First-principles data

crystal, symmetry, case, theory, remark, result
zirconium titanium chromium nitride (Zr2Ti3CrN6), "Amm2, No. 38", "neutral titanium vacancy (site 3 of 3), 24 atoms per supercell", PBEsol, -, density of states N(E) averaged over approximately E_F ± 0.4 eV 0.345 states/eV per atom; spin polarization near E_F 5.82 %; total spin magnetic moment of the cell 4.58 μB; maximum atom-resolved spin moment 2.042 μB
Te3As4, R-3m, "neutral Te vacancy (6-fold site), 49-atom cell", r2SCAN+D3(BJ), -, mean outward displacement of first-shell atoms from the defect site 0.138 Å; maximum atomic displacement in the host lattice 0.383 Å
yttrium tungsten nitride (YWN3), "Ama2, No. 40", "(1 0 0)-oriented surface, 3.7-Å-thick slab", PBEsol, -, E_vac − E_CBM 3.02 eV
Ag5Bi2O6, P-31m, "Mn substituting for Ag (3-fold site), 1 in 15", HSE06, -, substitution energy E_sub -3.61 eV
calcium iron rhenium oxide (Ca2FeReO6), "P21/c, No. 14", "(0 1 0)-oriented surface, 8.3-Å-thick slab", PBEsol, doubtful, work function φ 4.06 eV
LaMnSiN, P4/nmm, "V substituting for Mn, 1 in 8", HSE06, doubtful, total spin magnetic moment of the cell 15.74 μB; maximum atom-resolved spin moment 3.735 μB
niobium boride (NbB2), "P-3m1, No. 164", "tungsten-for-niobium substitution, 1/18 substitution", r2SCAN, -, density of states N(E) averaged over approximately E_F ± 0.4 eV 0.341 states/eV per atom
FeRuZn6 intermetallic, "Cmcm, No. 63", -, GAM, not the ground state, total magnetic moment per atom 0.27 μ_B/atom
iridium oxide (IrO3), "R-3c, No. 167", "(11-20)-oriented surface, 12.0-Å-thick slab", HSE06, -, calculated band gap 0.00 eV
NbFeB4, P6/mmm, "neutral O interstitial, 24-atom cell, from the pure elements", r2SCAN, -, E_f 4.01 eV
yttrium zinc gallium germanide (Y3ZnGa3Ge2), "P-62m, No. 189", "(10-10)-oriented surface, 18.3-Å-thick slab", r2SCAN, -, work function φ 3.00 eV
YbCu2 intermetallic, "P63/mmc, No. 194", "gold-for-copper substitution (site 2 of 2), x_Au = 12.5%", r2SCAN, "doubtful: the average over energy may be far from the value at the Fermi level itself, and can even change the other way", density of states N(E) averaged over approximately E_F ± 0.4 eV 2.880 states/eV per atom
Ag4Cu intermetallic, "I4/m, No. 87", -, r2SCAN, -, calculated band gap 0.00 eV
Ir3Ga2Al intermetallic, "P4/mmm, No. 123", "(1 1 0)-oriented surface, 8.5-Å-thick slab", r2SCAN+SOC, -, work function φ 5.08 eV
Nb2PdS3Se3, "Cm, No. 8", -, r2SCAN+D3(BJ), -, mean atomic volume 20.6 Å3/atom
Ni5Cu4 intermetallic, "I4/mmm, No. 139", -, HSE12s, -, calculated band gap 0.00 eV